HSE06 run on Al on Zr's site in a stack of monoclinic ZrO2(010) between TiN(001) electrodes with 5.5 more O per nm², 8.4 Å from the electrode's outer plane at interface 1, in the monoclinic ZrO2, at a site bonded to 7 O, 9.2×10¹³ per cm² (remark: one site in one model; a hybrid's energy for a metal is a doubtful reference; not checked against measurements) finished: formation energy at the electrode's Fermi level (against fcc Al and hcp Zr) = 2.87 eV
LAK run on interstitial fluorine in an a-HfO₂ stack contacted on both sides by Ti₃AlC(001) electrodes, d = 1.7 Å from the electrode's outermost plane, interface 1, 7.2×10¹³ cm^-2 (remark: one site in one model; far spins add noise; not checked against measurements) finished: formation energy at the electrode's Fermi level (against F2 molecules) = -4.55 eV